Simulation summary

According to r2SCAN, an O vacancy near the interface of HfO2/SiO2 on Si(001) (model 2) (in amorphous SiO2, 0.8 Å from interface 1, where the upper (001) face of Si meets SiO2) (remark: one site in one model; shallow levels aren't counted) has a q for all E_F within the Si band gap of 0.00 e.